{"compound": "trigonal Sr2CoZnO2Se2", "space_group": "P3m1", "method": "BLYP", "remark": "not the ground state; doubtful: the gap is so narrow that the bands may be inverted", "hole mass (harmonic mean over directions) [m_e]": 0.542}
{"compound": "monoclinic TiSnS2Te2", "space_group": "C2", "method": "r2SCAN", "remark": "doubtful", "hole mass (harmonic mean over directions) [m_e]": 1.118}
{"compound": "monoclinic PdPt3Ag2S6", "space_group": "C2/m", "method": "LMBJ", "remark": "doubtful", "hole mass (harmonic mean over directions) [m_e]": 1.628}
{"compound": "monoclinic Sr2Ag2HfSe5", "space_group": "C2/m", "method": "r2SCAN", "hole mass (harmonic mean over directions) [m_e]": 0.399, "shear modulus (Hill average) [GPa]": 26.80, "Young's modulus (Hill average) [GPa]": 69.74, "Poisson's ratio (Hill average)": 0.301, "longitudinal speed of sound in a polycrystal [km/s]": 3.853}
{"compound": "monoclinic YGa2Cu3O6", "space_group": "C2/m", "method": "r2SCAN", "remark": "doubtful", "hole mass (harmonic mean over directions) [m_e]": 2.627}
{"compound": "tetragonal SrMoSe4", "space_group": "I4_1/a", "method": "SOGGA11", "hole mass (harmonic mean over directions) [m_e]": 0.936}
{"compound": "trigonal Sn2TiO4", "space_group": "P-3m1", "method": "BEEF-vdW", "hole mass (harmonic mean over directions) [m_e]": 1.853}
{"compound": "NaBO2", "space_group": "C2/c", "method": "MGGAC", "remark": "doubtful", "hole mass (harmonic mean over directions) [m_e]": 4.197}
{"compound": "CsClF2", "space_group": "R-3m", "method": "PBEsol", "remark": "doubtful", "hole mass (harmonic mean over directions) [m_e]": 3.968}
{"compound": "hexagonal KLuO2", "space_group": "P6_3/mmc", "method": "r2SCAN+D3(BJ)-ATM", "hole mass (harmonic mean over directions) [m_e]": 1.313}
{"compound": "monoclinic Ag2TlInI4", "space_group": "P2/m", "method": "GAM", "hole mass (harmonic mean over directions) [m_e]": 0.615}
{"compound": "SrSbO2Cl", "space_group": "Cmcm", "method": "LDA", "hole mass (harmonic mean over directions) [m_e]": 2.503}